1. NbMoTe4 [Amm2], +1.6% uniaxial strain along [100]: r²SCAN+rVV10 atomic volume 26.6 Å³/atom
2. MgInGaSiO6 [R3]: MACE-MPA-0 (machine-learned potential) compression modulus 169 GPa